r2SCAN+rVV10 gives ε-GaSe(0001) covered by BaO2(110), lattice match 2 a work of separation of 0.318 J/m², a shortest interfacial contact distance of 3.48 Å and an interfacial dipole energy of -0.555 eV.
r2SCAN with HSE06 band edges predicts that Mo3Nb on top of HfO2 (remark: a learned potential made the glass; doubtful) has a hole barrier height of 4.02 eV.
r2SCAN+rVV10 gives HfO2(010) [Pbca] covered by In(110), lattice match 2 a shortest interfacial contact distance of 2.26 Å and an interfacial dipole energy of -0.168 eV.
r2SCAN predicts that NiAl deposited on GaSb(100) has a specific interface energy γi of 1.39 J/m².
r2SCAN+rVV10 with HSE06 band edges gives Ir(001) on top of SnO2(110) an electron barrier height of 0.0392 eV.
r2SCAN+rVV10 with HSE06 band edges gives SnSe(010) [Cmcm] contacted by Cu(111) (remark: this method failed a lab check: a barrier's change between two metals on one substrate) an electron barrier height of 0.237 eV and a hole barrier height of 0.253 eV.
r2SCAN+rVV10 with HSE06 band edges predicts that CdGeAs2(110) on top of BaSnO3(110) has an Ev(CdGeAs2) - Ev(BaSnO3) of 2.96 eV and an Ec(CdGeAs2) - Ec(BaSnO3) of 0.825 eV.
r2SCAN with HSE06 band edges gives Ir3Mo on top of HfSiO4 (remark: a learned potential made the glass; doubtful) a hole barrier height of 4.15 eV.